formula  symmetry  case  method  remark  result
surface reaction IrCl(CO)<sub>3</sub>(ads) + Zn(ads) → Ir(CO)<sub>3</sub>(ads) + ZnCl(ads) on Ir(111)  -  -  optB88-vdW//rev-vdW-DF2  the same calculation in rev-vdW-DF2 missed its lab check; a lower minimum lies just before the saddle; the top lies below the separated reactants or products  activation energy relative to the separately adsorbed reactants -0.15 eV
FeAl  Pm-3m  slip by [001] on (110)  PBEsol on r2SCAN geometries  not checked against measurements  unstable stacking fault energy γ<sub>usf</sub> with relaxation only normal to the slip plane 1582 mJ/m²
OH at an sulfur site in freestanding monolayer 2H-MoS<sub>2</sub>  -  -  rev-vdW-DF2  a lower bound, as the guest's own compounds aren't counted; not checked against measurements  E<sub>f</sub> (q = 0), Mo-rich, μ_O from O<sub>2</sub> gas and μ_H from H<sub>2</sub> gas -1.65 eV; E<sub>f</sub> (q = 0), S-rich, μ_O from O<sub>2</sub> gas and μ_H from H<sub>2</sub> gas -0.32 eV
amorphous phase of In-Ga-Zn-O with 3:1:2 cation stoichiometry  -  O atom (neighbours Zn at 1.93 Å (which has 5 O), Zn at 1.97 Å (4 O), In at 2.13 Å (5 O), In at 2.17 Å (6 O); 2.39 Å from the defect) at interstitial H (charge 0; as H on metal; nearest metals Zn at 1.7 Å, In at 1.9 Å, In at 2.8 Å, Zn at 2.9 Å and Zn at 3.0 Å)  r²SCAN  a learned potential made the glass; the structure isn't a minimum in HSE06; this form is never the stable one in HSE06  ¹⁷O isotropic hfcc -25.6 MHz; principal value of A(¹⁷O) with the smallest magnitude -4.5 MHz; principal value of A(¹⁷O) with the second-largest magnitude -4.7 MHz; largest-magnitude principal value of the ¹⁷O hyperfine tensor -67.7 MHz
an extra Mo atom in amorphous In2O3  -  charge +6, mean over cells  r²SCAN  a learned potential made the glass  Mo Bader charge, initial configuration of migration 2.81 e; total magnetization at the starting point of the migration path 0 μB; nearest-neighbor distance of Mo in the initial state of migration 1.77 Å; E<sub>strain</sub>(IS) of the amorphous host, migration 11.17 eV
adsorbed silver cluster of 6 atoms on clean TiC(100)  -  prior to any reaction with the substrate  PBEsol  the same calculation in r2SCAN+rVV10 missed its lab check  energy of the heaped or upright form less the flat-lying form -0.19 eV
the reaction CH2CHC* → CHCHC* + H* on Mo/N-terminated β-Mo2N(001)  -  -  harmonic transition-state theory on rev-vdW-DF2  this method missed its lab check on barriers; the program warned about an electronic state  log10 of the forward rate constant in s⁻¹ at 200 °C -1.7; log10 of the forward rate constant in s⁻¹ at 300 °C 1.0; log10 of the forward rate constant in s⁻¹ at 400 °C 2.8
fluorinated β-Ga2O3(010), with 11.6 F per nm²  -  reaction Ga(hfac)* + F* + Hhfac(g) → Ga(hfac)2* + HF(g) at a top Ga atom (originally bonded to 3 F and 2 O), 1.37 nm² cell  rev-vdW-DF2//r2SCAN+rVV10  not checked against measurements; a state may be metastable; the surface is metastable, as it has a lower form  reaction energy ΔE for taking up the ligand 0.60 eV
amorphous Si3N4 with 4.3 NH2 and 4.3 NH per nm²  -  RuO4 adsorbed on a full inhibitor layer of benzotriazole (bound by benzotriazole + NH2* → C6H4N3* + NH3; 3.4 per nm²), 1.16 nm² cell, gas at 10 Pa  transition-state theory on optB88-vdW//r2SCAN+rVV10  not checked against measurements; one patch of a glass that a learned potential made; the slab has a lower form; with estimated vibrations  log10 θ<sub>mol</sub>,eq (fractional, non-reactive) at 250 °C -4.7
0.50 ML O/W(110) in the (2×1) phase (3-fold hollow sites)  -  HfCl4 adsorbed, lateral cell area 1.13 nm², under 10 Pa of gas  transition-state theory on r2SCAN+rVV10  not checked against measurements  log10 θ<sub>mol</sub>,eq (fractional, non-reactive) at 250 °C 0.0
polar orthorhombic (Pca21) Hf0.5Zr0.5O2 with Zn on 3.12% of the cation sites and compensating vacancies on 1.56% of the O sites  -  (111) film at 0% biaxial strain, one quasi-random Zr16Hf15ZnO63 cell  r2SCAN+rVV10  -  mean Born dynamical charge of Zn 2.40 e; mean Born dynamical charge of Hf 5.22 e; mean Born dynamical charge of Zr 5.30 e; mean Born dynamical charge of O -2.63 e
amorphous Al2O3 with 7.2 OH per nm²  -  MoO2Cl2 adsorbed on a full inhibitor layer of (dimethylamino)trimethylsilane (bound by SiMe3(NMe2) + H* → SiC3H9* + C2H7N; 2.7 per nm²), 1.11 nm² cell, gas at 10 Pa  transition-state theory on rev-vdW-DF2//r2SCAN+rVV10  not checked against measurements; one patch of a glass that a learned potential made; the slab has a lower form; with estimated vibrations  log10 θ<sub>mol</sub>,eq (fractional, non-reactive) at 400 °C -9.5